When SiH4 adsorbed on amorphous SiO2 with 4.1 Si-CH3 per nm² (coverage 0.69 per nm², intact) is calculated with CCSD(T)-corrected RPA+rSE//r2SCAN+rVV10 (remark: not checked against measurements; one small patch, and a learned potential made the glass), the ΔE_ads (negative means binding) is -0.26 eV.